CaPd₂P₄ (I4/mmm) by DFT-PBEsol -> elastic tensor component C44 9.78 GPa, Poisson's ratio (Voigt–Reuss–Hill average) 0.388
CoIrGe₂Si₂ (R3̄m) by PET-OMat-S (machine-learned potential) -> elastic tensor component C44 50.09 GPa, Poisson's ratio (Voigt–Reuss–Hill average) 0.386, longitudinal acoustic velocity (polycrystalline average) 4.823 km s⁻¹, S-wave velocity of the polycrystalline material 2.082 km s⁻¹, Debye temperature (elastic) 282.0 K
Cd₂Hg₄STe₅ (P3m1) by DFT-PBEsol -> elastic tensor component C44 12.12 GPa, Poisson's ratio (Voigt–Reuss–Hill average) 0.356, longitudinal acoustic velocity (polycrystalline average) 2.929 km s⁻¹, S-wave velocity of the polycrystalline material 1.386 km s⁻¹, Debye temperature (elastic) 145.1 K
RbKBaSrI₆ (R3) by MACE-MPA-0 (machine-learned potential) -> elastic tensor component C44 5.05 GPa, maximum zone-centre vibrational frequency of the computational cell 110.3 cm-1, mixing enthalpy with respect to R3 K₂BaSrI₆ and R3 Rb₂BaSrI₆ 1.141 meV/atom, Poisson's ratio (Voigt–Reuss–Hill average) 0.364, longitudinal acoustic velocity (polycrystalline average) 2.321 km s⁻¹, S-wave velocity of the polycrystalline material 1.072 km s⁻¹
Ba2SrCaTa2O9 (P-3m1) by DFT-PBEsol -> elastic tensor component C44 83.77 GPa, maximum zone-centre vibrational frequency of the computational cell 839.5 cm-1, Poisson's ratio (Voigt–Reuss–Hill average) 0.278, longitudinal acoustic velocity (polycrystalline average) 5.698 km s⁻¹, S-wave velocity of the polycrystalline material 3.159 km s⁻¹, Debye temperature (elastic) 432.1 K
Zr₄Hf₄SiGe₃ (I4mm) by PET-MAD-S 1.6 (machine-learned potential) -> elastic tensor component C44 49.39 GPa, Poisson's ratio (Voigt–Reuss–Hill average) 0.329, longitudinal acoustic velocity (polycrystalline average) 4.311 km s⁻¹, S-wave velocity of the polycrystalline material 2.176 km s⁻¹, Debye temperature (elastic) 267.7 K
NaGeSb (P6₃mc) by PET-OMat-S (machine-learned potential) -> elastic tensor component C44 9.53 GPa, Poisson's ratio (Voigt–Reuss–Hill average) 0.269, longitudinal acoustic velocity (polycrystalline average) 3.369 km s⁻¹, S-wave velocity of the polycrystalline material 1.895 km s⁻¹, Debye temperature (elastic) 205.3 K
In₇P₅Sb₂ (R3m) by DFT-PBEsol -> elastic tensor component C44 23.08 GPa, Poisson's ratio (Voigt–Reuss–Hill average) 0.304, Vickers hardness (empirical model) 3.890 GPa, longitudinal acoustic velocity (polycrystalline average) 4.227 km s⁻¹, S-wave velocity of the polycrystalline material 2.243 km s⁻¹, Debye temperature (elastic) 246.2 K